Compound & Case & Functional & Remark & Core-level Cr 2p3/2 binding energy (from the vacuum level of the adsorbate-free surface, calibrated to one measured line) [eV] \\
\hline
Si3N4(0001) (β phase, NH2: 6.0 nm⁻², NH: 6.0 nm⁻²) & Cr atom (in C5CrO5; bonded to 5 C, and to N of the surface) of the adsorbed product of the step Cr(CO)6 → Cr(CO)5* + CO, adsorption density 0.67 nm⁻² & HSE06 ΔSCF on r2SCAN+rVV10 geometries & its lab check passed, but had no case like this; its calibration, in a metal, may not carry over; the product may have lower forms; less sure for a transition metal in a compound & 579.06 \\